First-principles data

| formula | system | functional | remark | result |
|---|---|---|---|---|
| amorphous SiO2 with 4.1 OH per nm² | reaction Mo(cht)(CO)3 → Mo(cht)(CO)2* + CO (Mo(cht)(CO)3 = tricarbonyl(cycloheptatriene)molybdenum) at a full inhibitor layer of (dimethylamino)trimethylsilane (bound by SiMe3(NMe2) + H* → SiC3H9* + C2H7N; 2.8 per nm²), 1.45 nm² cell | HSE06-D3(BJ)//r²SCAN+rVV10 | not checked against measurements; a spectator ligand has slipped on or left its metal; from a constrained structure, not a true saddle; one patch of a glass that a learned potential made; the slab has a lower form | transition-state energy (relative to the separated reactants) 2.34 eV; activation barrier (from the adsorbed state) 3.00 eV; shift of the transition-state energy by the inhibitor (inhibited less uninhibited surface, each at its best site) 1.78 eV |
| pristine Ru(0001) | reaction HfI4 → HfI3* + I* at a full inhibitor layer of aniline (bound by aniline → C6H6N* + ½ H2; 1.9 per nm²), 1.57 nm² surface unit cell | rev-vdW-DF2//r²SCAN+rVV10 | not checked against measurements; an unconfirmed saddle; the inhibitors move aside, over an unknown barrier | transition-state energy (relative to the separated reactants) -3.59 eV; shift of the transition-state energy by the inhibitor (inhibited less uninhibited surface, each at its best site) 1.34 eV |